DFT results

formula	space group	system	functional	remark	result
ZrRu3C	Pm-3m	Ta substituting for Zr, 1 in 8	SCAN	doubtful: it includes the strain energy of another functional's geometry	substitution energy E_sub 1.2 eV
orthorhombic Al₃CuPt₄	Fmmm, #69	-	HSE06 hybrid DFT	doubtful: it includes the strain energy of another functional's geometry	enthalpy of formation -1.0 eV/atom
tetragonal Fe₅Ta₄Sc	P4/mmm, #123	-	rev-vdW-DF2	-	net spin moment 0.3 μB per atom
monoclinic W₂Ti₂C₃ (001) surface	C2/m, #12	slab thickness = 15.4 Å	HISS	-	work function φ 4.0 eV
trigonal Fe₂MgBa₃O₉	P3̄m1, #164	neutral Vac_Fe defect, periodic cell with 30 atoms	r2SCAN+rVV10	-	M_tot per cell 2 μB; maximum spin magnetic moment on a single atom 2.349 μB
Au4Cu2ZrPbTe8	Amm2	-	HSE06 hybrid DFT	-	enthalpy of formation -0.2 eV/atom
LaRhIn	P31m	-	rev-vdW-DF2	-	density of states within about 0.4 eV of the Fermi energy 0.727 states/eV per atom
PbCd2ZnSe4	Cm	In substituting for Zn, 1 in 4	r2SCAN meta-GGA	-	cell length a 15.56 Å; unit-cell edge length b 4.279 Å; length of lattice vector c 8.274 Å; average of the 4 shortest interatomic distances from the doping site 2.641 Å; lattice volume change on a per-atom basis 2.061 %
orthorhombic AuURbSe₃ (110) surface	Cmcm, #63	slab thickness = 4.0 Å	DFT-LDA	-	net spin moment 0.3 μB per atom
cubic NiSc₂	Fd3̄m, #227	-	DFT (PBEsol)	-	theoretical E_gap (HOMO-LUMO) 0.000 eV
hexagonal Zn₃PtY₃Si₂ (101̄0) surface	P6̄2m, #189	slab thickness = 5.9 Å	r2SCAN meta-GGA	-	surface energy 1.5 J m-2
CoOsF6	R-3	(11-20) surface, 10.4 Å film	r2SCAN+rVV10	doubtful: the reference from which the result counts may be unsound	surface energy 1.0 J m-2
monoclinic ordered Cd₀.₄Zn₀.₆Te₀.₁S₀.₃Se₀.₆	Pm, #6	-	PET-OMat-S (machine-learned potential)	-	transverse wave speed c_T in a polycrystalline solid 2.095 km/s; elastic Debye temperature θ_D 237.0 K
tetragonal NiRhSi₂	P4mm, #99	-	optPBE-vdW	-	enthalpy of formation -0.5 eV/atom
W4NbMoGe4Si8	Amm2	-	DFT-LDA	doubtful: it includes the strain energy of another functional's geometry	enthalpy of formation -0.3 eV/atom
ScZr2Fe	P4mm	-	r2SCAN meta-GGA	-	density of states within about 0.4 eV of the Fermi energy 0.834 states/eV per atom